Crystal, Space group, System, Functional, Remark, net spin moment [μB per atom]
MnFe4(0001), R-3m, 8.0 Å thick film, r²SCAN, -, 2.9
Co3Al2B2, Cmmm, "(100) surface, 5.8 Å film", PBEsol, "doubtful: the cells may differ in a second way, such as a distortion that only some of them made, so their differences needn't come from the stated change", 0.1
TaCo4Al3(100), I4/mmm, 6.1 Å thick film, HSE12, -, 0.6
Y3Mn4Sn4, Immm, -, HSEsol, -, 1.5
Sc2FePt(110), P4/mmm, 9.0 Å thick film, r2SCAN+rVV10, -, 0.5
Fe2Co3Ni2, R3m, -, optPBE-vdW, -, 1.6
VGe2O6(001), C2/c, 10.4 Å thick film, HSE12s, -, 0.1
Cu2NiGeS4, Fmm2, -, r²SCAN, doubtful, 0.2
Pt2NiCu3(001), I4_1/amd, 5.5 Å thick film, r2SCAN+rVV10, doubtful, 0.2
RbDyO2, R-3m, -, HSE06, -, 1.2
Cr5Al(010), Cmmm, 12.1 Å thick film, BLYP, doubtful, 0.4
LiCeCu2P2, P-3m1, -, PBEsol, -, 0.1
Ti5Co6Zn(001), Immm, 6.2 Å thick film, PBEsol, -, 0.0
Cr4SnS8(001), F-43m, 10.0 Å thick film, TM, -, 0.9
MnFeNiGa(110), F-43m, 4.0 Å thick film, HSE06, -, 2.0
FePt2(10-10), P-62m, 6.4 Å thick film, r²SCAN, -, 1.4
DyAgTe2, P-42_1m, -, TASK, -, 1.2
FeRh4ZnSnPb, I-4m2, -, PBEsol, -, 0.5
americium oxychloride (AmOCl), P4/nmm, "(101)-oriented surface, 6.8 Å thick film", PBEsol, -, 2.0
gamma-manganese selenide, -, -, SCAN+rVV10, not the ground state, 2.5
CoAl, P3m1, -, r²SCAN, -, 0.7
MgMnRhPt, F-43m, "(110) surface, 8.6 Å film", PBEsol, -, 1.1
cobalt chromate (CoCrO4), Cmcm, -, BEEF-vdW, -, 0.2
V2FeNiSn2(110), I-42d, 6.1 Å thick film, PBEsol, doubtful, 0.2